Crystal  Space group  Case  Method  Remark  Result
Ti5Co6Zn  Immm  (001) surface, 18.6 Å film  PBEsol  -  near-Fermi-level density of states (DOS, window half-width ≈ 0.2 eV) 0.802 states/eV per atom; DOS spin polarization near E_F 11.31 %; largest single-site spin moment (m_max) 0.591 Bohr magnetons
Ba₃LaO₄ (barium lanthanum oxide)  C2/m  neutral oxygen vacancy (V_O) (next to 5 Ba and 1 La), 32-atom simulation cell, with respect to the elemental phases  r2SCAN  -  E_f 6.73 eV
intermetallic MgPt₃  Pm3̄m  neutral platinum vacancy (V_Pt), 32-atom supercell  mBEEF  -  near-Fermi-level density of states (DOS, window half-width ≈ 0.4 eV) 0.740 states/eV per atom
NiAlS₂ (nickel aluminum sulfide)  I4̄2d  (110) face, 7.3 Å slab  r2SCAN  -  ionization energy 5.66 eV
Sc₃S₂ (scandium sulfide)  R3̄m  (112̄0) face, 7.1 Å slab  MACE-MPA-0 (machine-learned potential)  -  surface energy γ 1.01 J m⁻²
MnCoO4  C2/m  Cr substituting for Mn, 1 in 6  r2SCAN+D3(BJ)  -  net spin magnetisation per cell 23 Bohr magnetons; largest single-site spin moment (m_max) 2.679 Bohr magnetons
intermetallic IrRhGa₈Al₂  I422  -  HSE06  -  compression modulus 105 GPa
HfTiNiSi₂ (hafnium titanium nickel silicide)  I4̄m2  (100) face, 7.6 Å slab  r2SCAN  -  work function φ 4.06 eV
Nb₂Ni₂GeSi(010) surface  Pmc2₁  7.1 Å slab  r2SCAN  -  average nearest-neighbor distance 2.405 Å; slab thickness d between the centres of the outermost atoms 5.831 Å; minimum atomic pair distance r_min 2.273 Å
Cs₂TaBr₆ (cesium tantalum bromide)  Fm3̄m  (110) face, 11.3 Å slab  r2SCAN  -  near-Fermi-level density of states (DOS, window half-width ≈ 0.2 eV) 1.295 states/eV per atom
Hf₂AsP  R3m  -  r2SCAN  -  unit cell dimension a 3.677 Å; c-axis lattice parameter 19.22 Å; crystallographic density D_x 10.25 g/cm^3; average nearest-neighbor distance 2.608 Å; minimum atomic pair distance r_min 2.555 Å
intermetallic La₃Rh₂PtSn₃(101̄0) surface  P6̄2m  12.9 Å slab  HSE06  doubtful: it includes the strain energy of another functional's geometry  surface energy γ 1.09 J m⁻²
CmPd₃  -  (111) surface slab, film thickness ~7 Å  HSE06  not the ground state  near-Fermi-level density of states (DOS, window half-width ≈ 0.2 eV) 0.223 states/eV per atom; DOS spin polarization near E_F 16.10 %; largest single-site spin moment (m_max) 6.835 Bohr magnetons
intermetallic NbAu₂(001) surface  Cmcm  7.2 Å slab  SOGGA  -  near-Fermi-level density of states (DOS, window half-width ≈ 0.2 eV) 0.697 states/eV per atom
Ti3Se5  P-1  P substituting for Se (site 3 of 5), 1 in 20  r2SCAN  -  near-Fermi-level density of states (DOS, window half-width ≈ 0.4 eV) 0.572 states/eV per atom
RuAlGa  Fdd2  -  r2SCAN  -  volume 13.8 Å^3/atom
V-phase Sc₂AlSi₂  -  -  r2SCAN  -  near-Fermi-level density of states (DOS, window half-width ≈ 0.4 eV) 0.352 states/eV per atom
Co₄Hf₂Si₃Ge  Amm2  -  N12  -  calculated band gap 0.00 eV
SrTeO4  Pbcn  (100) surface, 8.4 Å film  r2SCAN+D3(BJ)-ATM  -  surface energy γ 1.09 J m⁻²
intermetallic BaMg₃(110) surface  Fm3̄m  5.5 Å slab  N12-SX  -  calculated band gap 0.00 eV
Li₂WO₄-IV(001) surface  -  12.5 Å slab  LDA  -  ionization energy 7.49 eV
intermetallic Co₄Ni₈Cu(100) surface  C2/m  11.6 Å slab  r2SCAN+rVV10  -  near-Fermi-level density of states (DOS, window half-width ≈ 0.2 eV) 0.962 states/eV per atom; DOS spin polarization near E_F -69.38 %; largest single-site spin moment (m_max) 2.142 Bohr magnetons
In₆AlP₃As₄  Cm  sulfur at the arsenic position (S_As) (site 4 of 4), 1 out of 12  PBEsol  -  near-Fermi-level density of states (DOS, window half-width ≈ 0.4 eV) 0.408 states/eV per atom
Mg₇CuO₈ (magnesium copper oxide)  P4/mmm  neutral magnesium vacancy (V_Mg) (site 1 of 4), 32-atom supercell  HSE06  doubtful: a missing or small moment may come from starting with too little spin, or none  near-Fermi-level density of states (DOS, window half-width ≈ 0.4 eV) 0.000 states/eV per atom